First-principles data

1. WInO₄(010) slab in Cmmm, 14.1 Å thick: r2SCAN+rVV10 density of states within about 0.2 eV of the Fermi level 0.471 states/eV per atom